Simulation summary

1. Al₄P₃As (space group Amm2, #38), substitutional tin on the phosphorus site (Sn_P) (site 2 of 2), 1 out of 18: DFT (r2SCAN) calculated largest spacing between adjacent energy levels near the Fermi level 0.694 eV, calculated E_gap (HOMO-LUMO) 0.370 eV
2. GST124 (space group R-3m, #166), neutral vacant tellurium site (Va_Te) (next to 3 Sb and 3 Te), 28-atom supercell, referenced to the pure elements: DFT (PBEsol) formation energy 0.69 eV